Relaxed structures from a DFT study of these cases:
- a 2-atom Re cluster on hydroxylated monoclinic HfO2(-111), with 2.3 terminal OH and 2.3 bridging OH per nm²
- a single Re adatom on hydroxylated monoclinic HfO2(-111), with 2.3 terminal OH and 2.3 bridging OH per nm²
- a 3-atom Re cluster on hydroxylated monoclinic HfO2(-111), with 2.3 terminal OH and 2.3 bridging OH per nm²

They can include metastable forms and reference structures, such as a clean host or a free molecule. Learned potentials proposed many of the starting structures, and made any amorphous part.

A slab (H12Hf36O78Re, net moment 1 μB), relaxed in r2SCAN+rVV10 with the first 45 atoms held:
127
Lattice="11.8704 0 0 -4.9449 11.0328 0 0 0 29.8" pbc="T T F"
H 5.752 0.768 2.002
H 0.146 4.445 2.002
H 6.412 8.123 2.002
O 6.536 0.736 2.554
O 0.931 4.414 2.554
O 7.197 8.091 2.554
H 7.313 2.318 2.788
H 1.708 5.995 2.788
H -3.897 9.673 2.788
O 7.826 3.063 3.194
O 2.221 6.74 3.194
O -3.384 10.418 3.194
O 10.59 0.437 3.717
O 4.985 4.115 3.717
O -0.62 7.792 3.717
O 4.18 0.523 3.891
O -1.425 4.201 3.891
O 4.84 7.878 3.891
O 1.743 1.993 4.308
Hf 9.5 2.306 4.263
O 8.008 5.67 4.308
Hf 3.895 5.984 4.263
O 2.403 9.348 4.308
Hf -1.71 9.662 4.263
Hf 6.26 0.164 4.484
O 8.253 0.694 4.527
Hf 3.756 2.563 4.467
Hf 0.655 3.842 4.484
O 2.648 4.372 4.527
Hf -1.849 6.241 4.467
Hf 6.92 7.519 4.484
O -2.957 8.05 4.527
Hf 4.416 9.918 4.467
Hf 0.508 0.409 4.787
Hf 6.773 4.087 4.787
Hf 1.168 7.764 4.787
O 5.818 2.115 5.187
O 0.212 5.793 5.187
O 6.478 9.47 5.187
O -0.556 2.245 5.378
O 5.71 5.923 5.378
O 0.105 9.6 5.378
O 8.502 3.201 5.728
O 2.897 6.879 5.728
O -2.708 10.556 5.728
O 3.702 2.784 6.441
O -1.904 6.458 6.434
O 4.385 10.143 6.423
O 6.614 0.194 6.777
O 1.012 3.842 6.803
O 7.283 7.496 6.802
O 0.21 0.306 6.941
O 6.462 3.965 6.941
O 0.846 7.637 6.95
Hf 5.48 1.984 7.296
Hf -0.123 5.669 7.309
Hf 6.166 9.326 7.29
Hf -0.273 2.288 7.546
O 4.211 0.42 7.566
O -1.394 4.083 7.566
Hf 5.991 5.953 7.558
O 4.89 7.765 7.599
Hf 0.402 9.646 7.568
O 9.619 1.688 7.692
Hf 8.514 3.506 7.743
O 4.012 5.351 7.678
Hf 2.905 7.18 7.737
O -1.563 9.033 7.749
Hf -2.689 10.859 7.755
Hf 8.363 0.111 7.952
Hf 2.752 3.795 8.002
Hf -2.833 7.451 8.013
O 2.466 9.167 8.211
O 1.755 1.814 8.35
O 8.006 5.457 8.352
O -3.96 9.312 8.498
O 7.222 1.959 8.563
O 1.631 5.635 8.55
O 5.219 10.364 8.824
O 4.534 2.968 8.889
O -1.116 6.551 8.879
O 0.52 10.102 9.548
O -0.279 2.613 9.59
O 5.937 6.161 9.603
O 8.812 3.525 9.908
O 3.252 7.231 9.898
O -2.44 10.957 9.928
O 8.075 0.001 10.07
O 2.395 3.68 10.114
O -3.257 7.284 10.088
Hf 2.214 9.083 10.435
Hf 1.489 1.707 10.498
Hf 7.723 5.362 10.513
O 0.813 7.511 10.566
Hf 7.586 1.94 10.725
O 6.248 8.729 10.662
Hf -3.644 9.298 10.742
Hf 2.003 5.675 10.752
Hf 5.174 10.566 10.784
O 5.634 1.399 10.911
Hf 4.481 3.213 10.854
Hf -1.154 6.899 10.888
O 0.223 0.115 11.034
O 0.073 5.061 11.034
Hf -1.276 3.492 11.072
O 6.524 3.752 11.069
Hf 5.002 7.164 11.066
O -1.642 8.914 11.114
Hf -0.6 10.802 11.093
O 3.986 5.212 11.44
O 9.577 1.61 11.501
O 3.243 1.71 11.584
O 9.495 5.295 11.595
O 4.008 9.066 11.576
O 6.674 6.404 12.116
O 0.33 2.595 12.167
H 7.205 7.152 12.498
Re 0.758 8.533 12.469
O 1.919 6.69 12.62
H 0.087 1.85 12.728
O -3.882 8.725 12.69
O 7.279 1.055 12.819
O 0.047 10.236 12.939
H 6.505 0.457 12.964
H -3.099 8.708 13.248
H 8.037 0.691 13.286
H 2.287 6.412 13.459

A slab (H12Hf36O78Re, net moment 1 μB), relaxed in r2SCAN+rVV10 with the first 45 atoms held:
127
Lattice="11.8704 0 0 -4.9449 11.0328 0 0 0 29.8" pbc="T T F"
H 5.752 0.768 2.002
H 0.146 4.445 2.002
H 6.412 8.123 2.002
O 6.536 0.736 2.554
O 0.931 4.414 2.554
O 7.197 8.091 2.554
H 7.313 2.318 2.788
H 1.708 5.995 2.788
H -3.897 9.673 2.788
O 7.826 3.063 3.194
O 2.221 6.74 3.194
O -3.384 10.418 3.194
O 10.59 0.437 3.717
O 4.985 4.115 3.717
O -0.62 7.792 3.717
O 4.18 0.523 3.891
O -1.425 4.201 3.891
O 4.84 7.878 3.891
O 1.743 1.993 4.308
Hf 9.5 2.306 4.263
O 8.008 5.67 4.308
Hf 3.895 5.984 4.263
O 2.403 9.348 4.308
Hf -1.71 9.662 4.263
Hf 6.26 0.164 4.484
O 8.253 0.694 4.527
Hf 3.756 2.563 4.467
Hf 0.655 3.842 4.484
O 2.648 4.372 4.527
Hf -1.849 6.241 4.467
Hf 6.92 7.519 4.484
O -2.957 8.05 4.527
Hf 4.416 9.918 4.467
Hf 0.508 0.409 4.787
Hf 6.773 4.087 4.787
Hf 1.168 7.764 4.787
O 5.818 2.115 5.187
O 0.212 5.793 5.187
O 6.478 9.47 5.187
O -0.556 2.245 5.378
O 5.71 5.923 5.378
O 0.105 9.6 5.378
O 8.502 3.201 5.728
O 2.897 6.879 5.728
O -2.708 10.556 5.728
O 3.684 2.739 6.42
O -1.91 6.449 6.443
O 4.375 10.127 6.427
O 6.614 0.135 6.783
O 1.007 3.85 6.797
O 7.273 7.503 6.812
O 0.21 0.309 6.943
O 6.463 3.981 6.934
O 0.862 7.636 6.951
Hf 5.491 1.954 7.287
Hf -0.134 5.657 7.283
Hf 6.168 9.346 7.297
O 4.229 0.386 7.611
Hf -0.259 2.291 7.558
O -1.396 4.097 7.597
Hf 5.979 5.945 7.565
O 4.897 7.767 7.624
Hf 0.391 9.62 7.584
O 9.64 1.697 7.71
Hf 8.5 3.502 7.75
O 3.994 5.352 7.662
Hf 2.923 7.189 7.731
O -1.589 9.021 7.706
Hf -2.685 10.87 7.772
Hf 8.361 0.124 7.964
Hf 2.78 3.748 7.985
Hf -2.858 7.475 8.006
O 2.471 9.151 8.312
O 1.764 1.809 8.365
O 7.985 5.479 8.377
O 7.24 1.954 8.478
O -3.958 9.333 8.515
O 1.601 5.639 8.556
O 4.521 2.929 8.792
O 5.21 10.369 8.825
O -1.075 6.605 8.893
O -0.226 2.695 9.591
O 5.853 6.09 9.641
O 0.392 9.785 9.589
O 8.743 3.537 9.922
O 3.232 7.19 9.887
O -2.389 10.948 10.006
O 3.077 11.008 10.049
O 2.534 3.73 10.107
O -3.238 7.328 10.086
Hf 7.687 5.356 10.52
Hf 2.123 9.046 10.476
O 5.575 1.328 10.633
Hf 1.437 1.697 10.599
Hf 1.917 5.652 10.62
O 6.259 8.753 10.665
Hf 7.575 1.908 10.791
Hf 4.572 3.076 10.82
Hf -1.147 6.898 10.845
Hf -3.606 9.31 10.809
Hf 5.14 10.595 10.78
O 0.206 0.097 10.955
Hf -1.31 3.483 11.049
O 0.906 7.44 10.992
O 6.497 3.759 11.105
O 0.056 5.091 11.061
Hf 5.017 7.265 11.058
Hf -0.607 10.771 11.202
O 9.633 1.576 11.321
O -1.574 8.841 11.352
O -2.375 5.34 11.556
O 3.946 9.048 11.556
O 3.698 5.609 11.846
O 6.64 6.431 12.108
O 1.194 10.013 12.071
O 0.134 2.608 12.198
H 7.167 7.157 12.535
H 1.66 10.752 12.539
O 7.307 1.312 12.699
H 3.556 5.091 12.667
O 7.903 8.752 12.719
Re 3.124 2.026 12.779
H 0.746 3.079 12.795
O 3.662 0.267 13.036
H 8.045 1.34 13.312
O 2.465 3.602 13.283
H -3.253 8.86 13.354

A slab (H12Hf36O78Re, net moment 1 μB), relaxed in PBEsol with the first 45 atoms held:
127
Lattice="11.8704 0 0 -4.9449 11.0328 0 0 0 29.8" pbc="T T F"
H 5.752 0.768 2.002
H 0.146 4.445 2.002
H 6.412 8.123 2.002
O 6.536 0.736 2.554
O 0.931 4.414 2.554
O 7.197 8.091 2.554
H 7.313 2.318 2.788
H 1.708 5.995 2.788
H -3.897 9.673 2.788
O 7.826 3.063 3.194
O 2.221 6.74 3.194
O -3.384 10.418 3.194
O 10.59 0.437 3.717
O 4.985 4.115 3.717
O -0.62 7.792 3.717
O 4.18 0.523 3.891
O -1.425 4.201 3.891
O 4.84 7.878 3.891
O 1.743 1.993 4.308
Hf 9.5 2.306 4.263
O 8.008 5.67 4.308
Hf 3.895 5.984 4.263
O 2.403 9.348 4.308
Hf -1.71 9.662 4.263
Hf 6.26 0.164 4.484
O 8.253 0.694 4.527
Hf 3.756 2.563 4.467
Hf 0.655 3.842 4.484
O 2.648 4.372 4.527
Hf -1.849 6.241 4.467
Hf 6.92 7.519 4.484
O -2.957 8.05 4.527
Hf 4.416 9.918 4.467
Hf 0.508 0.409 4.787
Hf 6.773 4.087 4.787
Hf 1.168 7.764 4.787
O 5.818 2.115 5.187
O 0.212 5.793 5.187
O 6.478 9.47 5.187
O -0.556 2.245 5.378
O 5.71 5.923 5.378
O 0.105 9.6 5.378
O 8.502 3.201 5.728
O 2.897 6.879 5.728
O -2.708 10.556 5.728
O 3.703 2.789 6.441
O -1.902 6.461 6.434
O 4.388 10.15 6.421
O 6.614 0.199 6.775
O 1.013 3.845 6.805
O 7.284 7.5 6.803
O 0.215 0.308 6.939
O 6.465 3.967 6.939
O 0.849 7.638 6.946
Hf 5.479 1.983 7.289
Hf -0.124 5.667 7.304
Hf 6.164 9.323 7.283
Hf -0.269 2.293 7.545
O 4.209 0.42 7.559
O -1.397 4.085 7.562
Hf 5.996 5.958 7.556
O 4.887 7.767 7.588
Hf 0.406 9.65 7.561
O 9.623 1.694 7.698
Hf 8.509 3.507 7.745
O 4.014 5.354 7.684
Hf 2.901 7.18 7.736
O -1.561 9.038 7.752
Hf -2.692 10.859 7.754
Hf 8.364 0.121 7.953
Hf 2.754 3.801 8.007
Hf -2.829 7.457 8.015
O 2.466 9.173 8.201
O 1.753 1.815 8.355
O 8.003 5.459 8.355
O -3.96 9.313 8.501
O 7.222 1.96 8.56
O 1.631 5.635 8.553
O 5.218 10.363 8.817
O 4.531 2.967 8.885
O -1.112 6.555 8.876
O 0.517 10.106 9.543
O -0.274 2.627 9.585
O 5.938 6.178 9.597
O 8.808 3.527 9.913
O 3.25 7.235 9.896
O -2.436 10.954 9.931
O 8.077 0.006 10.064
O 2.397 3.684 10.118
O -3.247 7.292 10.083
Hf 2.221 9.089 10.418
Hf 1.491 1.709 10.499
Hf 7.718 5.37 10.516
O 0.81 7.513 10.563
Hf 7.587 1.947 10.728
O 6.25 8.739 10.66
Hf -3.645 9.305 10.737
Hf 4.478 3.213 10.848
Hf 2.008 5.682 10.751
Hf 5.173 10.567 10.775
O 5.63 1.405 10.91
Hf -1.158 6.901 10.883
O 0.227 0.116 11.048
O 0.077 5.066 11.045
Hf -1.273 3.497 11.068
O 6.517 3.758 11.064
Hf 5.009 7.168 11.066
O -1.652 8.921 11.149
Hf -0.59 10.797 11.088
O 3.979 5.223 11.443
O 9.578 1.609 11.499
O 3.246 1.711 11.581
O -2.372 5.302 11.586
O 4.011 9.071 11.567
O 6.683 6.425 12.101
O 0.314 2.581 12.163
Re 0.777 8.526 12.44
H 7.225 7.22 12.461
O 1.88 6.704 12.627
H 0.024 1.793 12.659
O 7.959 8.649 12.67
O 7.276 1.052 12.803
H 6.5 0.422 12.933
O 0.117 10.228 12.931
H 8.059 0.667 13.234
H -3.111 8.6 13.219
H 2.24 6.444 13.487

A slab (H12Hf36O78Re, net moment 1 μB), relaxed in rev-vdW-DF2 with the first 45 atoms held:
127
Lattice="11.8704 0 0 -4.9449 11.0328 0 0 0 29.8" pbc="T T F"
H 5.752 0.768 2.002
H 0.146 4.445 2.002
H 6.412 8.123 2.002
O 6.536 0.736 2.554
O 0.931 4.414 2.554
O 7.197 8.091 2.554
H 7.313 2.318 2.788
H 1.708 5.995 2.788
H -3.897 9.673 2.788
O 7.826 3.063 3.194
O 2.221 6.74 3.194
O -3.384 10.418 3.194
O 10.59 0.437 3.717
O 4.985 4.115 3.717
O -0.62 7.792 3.717
O 4.18 0.523 3.891
O -1.425 4.201 3.891
O 4.84 7.878 3.891
O 1.743 1.993 4.308
Hf 9.5 2.306 4.263
O 8.008 5.67 4.308
Hf 3.895 5.984 4.263
O 2.403 9.348 4.308
Hf -1.71 9.662 4.263
Hf 6.26 0.164 4.484
O 8.253 0.694 4.527
Hf 3.756 2.563 4.467
Hf 0.655 3.842 4.484
O 2.648 4.372 4.527
Hf -1.849 6.241 4.467
Hf 6.92 7.519 4.484
O -2.957 8.05 4.527
Hf 4.416 9.918 4.467
Hf 0.508 0.409 4.787
Hf 6.773 4.087 4.787
Hf 1.168 7.764 4.787
O 5.818 2.115 5.187
O 0.212 5.793 5.187
O 6.478 9.47 5.187
O -0.556 2.245 5.378
O 5.71 5.923 5.378
O 0.105 9.6 5.378
O 8.502 3.201 5.728
O 2.897 6.879 5.728
O -2.708 10.556 5.728
O 4.381 10.143 6.437
O 3.697 2.783 6.456
O -1.909 6.457 6.45
O 6.618 0.195 6.792
O 1.015 3.842 6.82
O 7.286 7.496 6.819
O 0.209 0.302 6.957
O 6.461 3.962 6.958
O 0.846 7.633 6.967
Hf 5.479 1.983 7.312
Hf -0.125 5.668 7.327
Hf 6.164 9.325 7.305
O 4.207 0.417 7.587
Hf -0.272 2.287 7.572
O -1.399 4.081 7.59
Hf 5.993 5.952 7.585
O 4.885 7.763 7.622
Hf 0.404 9.645 7.59
O 9.618 1.683 7.709
O 4.01 5.344 7.696
Hf 8.506 3.498 7.762
Hf 2.898 7.172 7.756
O -1.565 9.027 7.765
Hf -2.695 10.852 7.774
Hf 8.361 0.106 7.986
Hf 2.751 3.787 8.035
Hf -2.834 7.444 8.048
O 2.466 9.164 8.242
O 1.751 1.809 8.385
O 8.002 5.452 8.386
O -3.966 9.306 8.538
O 7.217 1.952 8.601
O 1.625 5.627 8.592
O 4.536 2.959 8.929
O -1.113 6.543 8.921
O 5.221 10.359 8.861
O -0.287 2.605 9.632
O 5.925 6.148 9.644
O 0.505 10.084 9.587
O 8.81 3.519 9.948
O 3.249 7.223 9.937
O -2.435 10.949 9.967
O 8.608 7.273 10.135
O 3.125 11.025 10.118
O 2.393 3.669 10.161
Hf 1.488 1.697 10.549
Hf 2.208 9.077 10.482
Hf 7.716 5.352 10.563
O 0.81 7.499 10.637
O 6.241 8.717 10.703
Hf 7.585 1.935 10.782
Hf 2.003 5.665 10.807
Hf -3.652 9.293 10.797
Hf 5.168 10.555 10.834
Hf 4.475 3.197 10.908
Hf -1.166 6.884 10.944
O 5.631 1.378 10.962
O 0.22 0.107 11.099
Hf -1.28 3.478 11.135
O 6.517 3.742 11.135
O 0.07 5.049 11.091
Hf 4.996 7.151 11.128
O -1.656 8.902 11.18
Hf -0.598 10.777 11.155
O 3.977 5.202 11.513
O 9.571 1.6 11.572
O 4.002 9.055 11.645
O 3.237 1.696 11.658
O 9.485 5.282 11.667
O 0.332 2.586 12.238
O 6.672 6.395 12.181
Re 0.77 8.52 12.541
H 7.206 7.158 12.568
O 1.9 6.683 12.701
H 0.091 1.833 12.806
O 7.966 8.707 12.757
O 7.272 1.082 12.908
O 0.067 10.213 13.025
H 6.505 0.46 13.061
H -3.119 8.688 13.328
H 8.048 0.733 13.379
H 2.289 6.418 13.548

A slab (H12Hf36O78Re2), relaxed in r2SCAN+rVV10 with the first 45 atoms held:
128
Lattice="11.8704 0 0 -4.9449 11.0328 0 0 0 29.8" pbc="T T F"
H 5.752 0.768 2.002
H 0.146 4.445 2.002
H 6.412 8.123 2.002
O 6.536 0.736 2.554
O 0.931 4.414 2.554
O 7.197 8.091 2.554
H 7.313 2.318 2.788
H 1.708 5.995 2.788
H -3.897 9.673 2.788
O 7.826 3.063 3.194
O 2.221 6.74 3.194
O -3.384 10.418 3.194
O 10.59 0.437 3.717
O 4.985 4.115 3.717
O -0.62 7.792 3.717
O 4.18 0.523 3.891
O -1.425 4.201 3.891
O 4.84 7.878 3.891
O 1.743 1.993 4.308
Hf 9.5 2.306 4.263
O 8.008 5.67 4.308
Hf 3.895 5.984 4.263
O 2.403 9.348 4.308
Hf -1.71 9.662 4.263
Hf 6.26 0.164 4.484
O 8.253 0.694 4.527
Hf 3.756 2.563 4.467
Hf 0.655 3.842 4.484
O 2.648 4.372 4.527
Hf -1.849 6.241 4.467
Hf 6.92 7.519 4.484
O -2.957 8.05 4.527
Hf 4.416 9.918 4.467
Hf 0.508 0.409 4.787
Hf 6.773 4.087 4.787
Hf 1.168 7.764 4.787
O 5.818 2.115 5.187
O 0.212 5.793 5.187
O 6.478 9.47 5.187
O -0.556 2.245 5.378
O 5.71 5.923 5.378
O 0.105 9.6 5.378
O 8.502 3.201 5.728
O 2.897 6.879 5.728
O -2.708 10.556 5.728
O 3.719 2.791 6.426
O -1.909 6.442 6.432
O 4.363 10.141 6.445
O 6.628 0.157 6.811
O 1.011 3.841 6.793
O 7.274 7.529 6.791
O 6.455 3.977 6.941
O 0.865 7.659 6.946
O 0.203 0.283 6.957
Hf 5.521 1.991 7.3
Hf -0.134 5.657 7.323
Hf 6.134 9.34 7.276
Hf 5.993 5.968 7.533
O 4.228 0.416 7.554
Hf -0.274 2.285 7.587
O -1.379 4.074 7.572
O 4.869 7.77 7.578
Hf 0.387 9.64 7.55
O 9.634 1.665 7.714
O 4.019 5.367 7.716
Hf 2.901 7.188 7.748
O -1.595 9.034 7.699
Hf -2.674 10.874 7.72
Hf 8.521 3.493 7.775
Hf 8.351 0.137 8.045
Hf 2.751 3.788 7.961
Hf -2.815 7.42 7.992
O 1.79 1.812 8.296
O 7.994 5.486 8.323
O 2.41 9.168 8.362
O 7.25 1.975 8.53
O 1.621 5.636 8.529
O -3.978 9.295 8.548
O 4.507 2.946 8.845
O -1.093 6.615 8.873
O 5.197 10.259 8.896
O -0.259 2.501 9.611
O 6.002 6.322 9.585
O 0.337 9.927 9.588
O -2.369 10.925 9.847
O 8.898 3.662 9.901
O 3.187 7.219 9.903
O 8.006 0.003 10.13
O 2.399 3.665 10.077
O -3.197 7.302 10.113
Hf 1.469 1.677 10.449
Hf 7.692 5.349 10.485
Hf 2.12 9.088 10.499
Hf -3.619 9.322 10.59
Hf 1.954 5.633 10.709
O 5.622 1.43 10.842
Hf 4.464 3.211 10.792
O 6.433 3.796 10.841
O -0.066 5.055 10.814
Hf 5.156 10.521 10.849
Hf -1.141 7.043 10.947
O 0.884 7.499 10.92
O 0.282 0.045 10.954
Hf 7.642 2.027 11.012
Hf 4.971 7.135 11.067
O 6.37 8.726 11.113
Hf -0.597 10.891 11.065
Hf -1.317 3.332 11.264
O 9.72 1.405 11.364
O 3.964 5.269 11.39
O -1.755 9.049 11.496
O 3.253 1.667 11.566
O 3.914 8.976 11.568
O 0.491 2.497 12.127
O 1.032 10.047 12.105
O 6.495 6.213 12.154
O 8.713 3.533 12.398
H 1.562 10.766 12.553
H 0.991 3.096 12.695
O 7.277 1.195 12.816
O 1.607 5.197 12.777
Re -0.564 5.413 12.921
H 6.943 6.695 12.879
Re 9.086 5.334 13.027
H 2.294 5.31 13.438
H 7.95 1.365 13.481
O 8.197 6.683 14.113
H -3.102 7.253 14.635

A slab (H12Hf36O78Re2), relaxed in r2SCAN+rVV10 with the first 45 atoms held:
128
Lattice="11.8704 0 0 -4.9449 11.0328 0 0 0 29.8" pbc="T T F"
H 5.752 0.768 2.002
H 0.146 4.445 2.002
H 6.412 8.123 2.002
O 6.536 0.736 2.554
O 0.931 4.414 2.554
O 7.197 8.091 2.554
H 7.313 2.318 2.788
H 1.708 5.995 2.788
H -3.897 9.673 2.788
O 7.826 3.063 3.194
O 2.221 6.74 3.194
O -3.384 10.418 3.194
O 10.59 0.437 3.717
O 4.985 4.115 3.717
O -0.62 7.792 3.717
O 4.18 0.523 3.891
O -1.425 4.201 3.891
O 4.84 7.878 3.891
O 1.743 1.993 4.308
Hf 9.5 2.306 4.263
O 8.008 5.67 4.308
Hf 3.895 5.984 4.263
O 2.403 9.348 4.308
Hf -1.71 9.662 4.263
Hf 6.26 0.164 4.484
O 8.253 0.694 4.527
Hf 3.756 2.563 4.467
Hf 0.655 3.842 4.484
O 2.648 4.372 4.527
Hf -1.849 6.241 4.467
Hf 6.92 7.519 4.484
O -2.957 8.05 4.527
Hf 4.416 9.918 4.467
Hf 0.508 0.409 4.787
Hf 6.773 4.087 4.787
Hf 1.168 7.764 4.787
O 5.818 2.115 5.187
O 0.212 5.793 5.187
O 6.478 9.47 5.187
O -0.556 2.245 5.378
O 5.71 5.923 5.378
O 0.105 9.6 5.378
O 8.502 3.201 5.728
O 2.897 6.879 5.728
O -2.708 10.556 5.728
O 3.736 2.793 6.415
O -1.907 6.449 6.437
O 4.357 10.134 6.443
O 6.629 0.138 6.816
O 0.998 3.871 6.767
O 7.274 7.521 6.806
O 0.178 0.282 6.948
O 6.475 3.98 6.943
O 0.86 7.653 6.943
Hf 5.508 1.976 7.296
Hf -0.115 5.66 7.292
Hf 6.127 9.352 7.315
Hf -0.271 2.291 7.548
Hf 5.995 5.967 7.548
O 4.233 0.408 7.567
O -1.392 4.094 7.589
O 4.868 7.763 7.574
Hf 0.383 9.635 7.581
O 9.633 1.665 7.73
O 4.028 5.373 7.698
O -1.596 9.03 7.68
Hf -2.688 10.871 7.714
Hf 8.519 3.491 7.762
Hf 2.902 7.183 7.76
Hf 2.764 3.803 7.931
Hf 8.373 0.09 8.033
Hf -2.847 7.46 7.984
O 1.801 1.831 8.166
O 8.019 5.472 8.352
O 2.389 9.138 8.385
O 7.241 1.952 8.525
O 1.617 5.638 8.536
O -3.966 9.319 8.535
O 4.547 2.985 8.828
O -1.061 6.661 8.869
O 5.15 10.223 8.916
O -0.227 2.61 9.566
O 6.011 6.335 9.593
O 0.314 9.862 9.64
O 8.806 3.573 9.945
O 3.188 7.193 9.928
O -2.303 10.955 9.851
O 2.457 3.669 10.005
O -3.199 7.335 10.087
O 3.002 10.988 10.121
Hf 1.49 1.698 10.363
Hf 7.752 5.363 10.5
Hf 2.094 9.028 10.533
O 0.153 0.085 10.603
Hf -3.572 9.355 10.653
O 5.512 1.391 10.757
Hf 7.546 1.938 10.777
Hf 4.479 3.244 10.797
O -0.009 5.056 10.825
Hf 1.964 5.569 10.768
Hf -1.129 6.881 10.831
O 6.476 3.787 10.94
Hf 5.092 10.606 10.946
Hf -1.26 3.445 11.137
Hf 5.001 7.167 11.08
O 0.902 7.41 11.09
Hf -0.655 10.839 11.135
O 6.4 8.763 11.184
O 9.576 1.58 11.288
O 4.031 5.292 11.443
O -1.645 8.895 11.423
O -2.367 5.39 11.604
O 3.898 8.972 11.58
O 3.239 1.835 11.734
O 1.048 10.066 12.14
O 6.626 6.244 12.156
H 1.567 10.819 12.526
Re 0.463 0.177 12.717
O 7.277 1.371 12.716
O 1.814 4.518 12.668
H 7.127 6.827 12.735
Re 1.068 2.362 12.76
H 2.677 4.603 13.092
O -0.743 3.305 13.178
H 8.064 1.355 13.269
H -0.654 4.074 13.751
O -4.474 10.333 14.379
H -4.208 10.786 15.184

A slab (H12Hf36O78Re2), relaxed in PBEsol with the first 45 atoms held:
128
Lattice="11.8704 0 0 -4.9449 11.0328 0 0 0 29.8" pbc="T T F"
H 5.752 0.768 2.002
H 0.146 4.445 2.002
H 6.412 8.123 2.002
O 6.536 0.736 2.554
O 0.931 4.414 2.554
O 7.197 8.091 2.554
H 7.313 2.318 2.788
H 1.708 5.995 2.788
H -3.897 9.673 2.788
O 7.826 3.063 3.194
O 2.221 6.74 3.194
O -3.384 10.418 3.194
O 10.59 0.437 3.717
O 4.985 4.115 3.717
O -0.62 7.792 3.717
O 4.18 0.523 3.891
O -1.425 4.201 3.891
O 4.84 7.878 3.891
O 1.743 1.993 4.308
Hf 9.5 2.306 4.263
O 8.008 5.67 4.308
Hf 3.895 5.984 4.263
O 2.403 9.348 4.308
Hf -1.71 9.662 4.263
Hf 6.26 0.164 4.484
O 8.253 0.694 4.527
Hf 3.756 2.563 4.467
Hf 0.655 3.842 4.484
O 2.648 4.372 4.527
Hf -1.849 6.241 4.467
Hf 6.92 7.519 4.484
O -2.957 8.05 4.527
Hf 4.416 9.918 4.467
Hf 0.508 0.409 4.787
Hf 6.773 4.087 4.787
Hf 1.168 7.764 4.787
O 5.818 2.115 5.187
O 0.212 5.793 5.187
O 6.478 9.47 5.187
O -0.556 2.245 5.378
O 5.71 5.923 5.378
O 0.105 9.6 5.378
O 8.502 3.201 5.728
O 2.897 6.879 5.728
O -2.708 10.556 5.728
O 3.721 2.798 6.426
O -1.907 6.446 6.431
O 4.364 10.146 6.443
O 6.629 0.162 6.811
O 1.01 3.846 6.796
O 7.274 7.53 6.793
O 6.458 3.978 6.938
O 0.867 7.66 6.944
O 0.207 0.286 6.953
Hf 5.521 1.988 7.292
Hf -0.135 5.652 7.317
Hf 6.132 9.337 7.269
O 4.226 0.418 7.542
Hf 5.996 5.972 7.532
Hf 0.394 9.644 7.548
Hf -0.27 2.288 7.585
O -1.384 4.074 7.569
O 4.865 7.77 7.57
O 9.635 1.67 7.72
O 4.022 5.371 7.725
O -1.588 9.036 7.71
Hf -2.676 10.876 7.72
Hf 8.515 3.494 7.776
Hf 2.896 7.189 7.75
Hf 8.352 0.142 8.047
Hf 2.754 3.795 7.966
Hf -2.812 7.428 7.992
O 1.792 1.815 8.294
O 7.989 5.486 8.324
O 2.407 9.167 8.364
O 7.249 1.976 8.533
O 1.62 5.638 8.532
O -3.975 9.299 8.541
O 4.51 2.944 8.841
O -1.099 6.602 8.875
O 5.197 10.256 8.883
O -0.249 2.514 9.602
O 5.996 6.334 9.583
O 0.344 9.951 9.579
O -2.366 10.928 9.847
O 8.891 3.665 9.909
O 3.182 7.223 9.909
O 8.011 0.007 10.124
O 2.408 3.673 10.075
O -3.201 7.31 10.098
Hf 1.474 1.676 10.446
Hf 7.689 5.361 10.483
Hf 2.116 9.092 10.504
Hf -3.611 9.328 10.58
Hf 1.965 5.641 10.71
Hf 4.468 3.214 10.787
O -0.053 5.05 10.828
Hf 5.159 10.517 10.834
O 0.284 0.051 10.948
O 5.631 1.445 10.859
O 6.439 3.806 10.858
Hf -1.157 7.034 10.94
O 0.875 7.502 10.933
Hf 7.652 2.034 11.004
Hf 4.977 7.142 11.071
O 6.376 8.736 11.115
Hf -0.584 10.893 11.065
Hf -1.31 3.318 11.255
O 9.727 1.397 11.357
O 3.964 5.276 11.398
O -1.748 9.047 11.482
O 3.261 1.671 11.553
O 3.919 8.981 11.558
O 0.503 2.504 12.122
O 1.049 10.073 12.095
O 6.494 6.218 12.151
O 8.744 3.484 12.43
H 1.602 10.838 12.52
H 1.003 3.175 12.633
O 7.283 1.144 12.794
O 1.6 5.149 12.773
Re -0.565 5.394 12.885
H 6.962 6.658 12.911
Re 9.09 5.304 12.998
H 2.3 5.247 13.439
H 7.985 1.256 13.456
O 8.161 6.582 14.124
H -3.147 7.152 14.675
